Computed values

Rb2LiNbO4 [P21, monoclinic]
functional: DFT-r2SCAN
crystallographic density Dx: 3.95 g/cm³
E_coh: 5.04 eV/atom

Li2MgB2 [R-3m]
functional: r2SCAN+rVV10
crystallographic density Dx: 1.47 g/cm³
decomposition energy (negative if stable): 50 meV per atom
E_coh: 3.67 eV/atom
DOS(EF): 0.21 per eV per atom

HfWSi [Pnma, orthorhombic]
functional: DFT-r2SCAN
crystallographic density Dx: 13.15 g/cm³
decomposition energy (negative if stable): -34 meV per atom
E_coh: 6.99 eV/atom
DOS(EF): 0.36 per eV per atom

Ti2InC [P63/mmc]
functional: DFT-r2SCAN
crystallographic density Dx: 6.13 g/cm³
DOS(EF): 0.28 per eV per atom
expt.: density 6.2 g/cm³ (theoretical density from lattice parameters)